{"compound": "Zn2SnGeO6", "space_group": "R3", "method": "SevenNet-0+D3(BJ) (machine-learned potential)", "G_VRH [GPa]": 38.85, "isotropic Young's modulus in the Voigt–Reuss–Hill (VRH) scheme [GPa]": 107.8, "c11 [GPa]": 292.3, "c12 [GPa]": 153.7, "c13 [GPa]": 97.40, "c33 [GPa]": 205.4}
{"compound": "tetragonal SrHfO3", "space_group": "I4/mcm, No. 140", "system": "(100) biaxial strain, ε = +4.5%", "method": "GGA-PBEsol", "minimum optical phonon frequency ω_min at the Γ point (imaginary modes negative) [cm^-1]": -59.26, "direction-averaged optical dielectric constant": 4.507, "long-wavelength index of refraction (isotropic average)": 2.123}
{"compound": "HfPtNiZn", "space_group": "F-43m", "system": "-1% biaxial strain in the (111) plane", "method": "PET-OMat-S (machine-learned potential)", "remark": "without LO-TO splitting", "highest optical phonon frequency at Γ [cm^-1]": 172}
{"compound": "NbRuSi", "space_group": "P-6m2, No. 187", "method": "r²SCAN", "formation enthalpy [eV/atom]": -0.57}